DFT results

Within hybrid DFT (HSE06), tetragonal TiK2Cl5 (P4/mmm) is found to have a largest spin moment on one atom of 0.890 μB.